{"compound": "(-111) facet of monoclinic HfO2, bare before replacement of O by 2 Cl at 0.8 nm⁻²", "system": "recoil ejection of HfCl from the surface, kick along the outward normal to the group HfCl as a whole with ligands that it shared with its neighbours, which has 6 Hf-O and 1 Cl-Hf bonds to the surface and whose Hf lies 2.45 Å below the highest atom, 1.31 nm² cell at 0 K, one trajectory after a recoil of 19.76 eV", "method": "r2SCAN molecular dynamics", "emission angle θ with respect to the surface normal as the HfClO2 comes clear [deg]": 18, "lateral kinetic energy of HfClO2 as it clears the surface [eV]": 0.28, "rovibrational kinetic energy of HfClO2 as it clears the surface [eV]": 0.97, "kinetic energy in the slab upon escape of the HfClO2 species [eV]": 2.28, "displacement of the most displaced slab atom as the departing HfClO2 clears the surface [Å]": 1.38}